FeRh2Cd (space group Fm-3m) | r2SCAN meta-GGA | magnetic moment per atom: 1.14 μB/atom
Pb4Cu3RuO12 (space group R3) | r2SCAN meta-GGA | magnetic moment per atom: 0.01 μB/atom
Rb2K4S3 (space group Amm2) | r2SCAN+rVV10 | magnetic moment per atom: 0.00 μB/atom
NiCrO3 (space group R-3) | r2SCAN+rVV10 | magnetic moment per atom: 0.00 μB/atom
Ca3CSb (space group Pm-3m) | DFT (PBE) | magnetic moment per atom: 0.00 μB/atom
NaCuNiF6 (space group Pc) | r2SCAN+U | magnetic moment per atom: 0.00 μB/atom
MgB2O4 (space group I-4) | DFT (PBE) | magnetic moment per atom: 0.00 μB/atom
KFeS2 (space group C2/c) | DFT (PBE) | magnetic moment per atom: 1.25 μB/atom
La3IO8 (space group R-3m) | DFT (PBE) | magnetic moment per atom: 0.00 μB/atom
La2MgPdO6 (space group P21/c) | DFT (PBE) | magnetic moment per atom: 0.00 μB/atom
Mn7Zr2S11 (space group C2/m) | r2SCAN+rVV10 (remark: the magnetic order is undecided) | magnetic moment per atom: 0.25 μB/atom
CsLiMnO3 (space group Cmcm) | r2SCAN+U | magnetic moment per atom: 0.00 μB/atom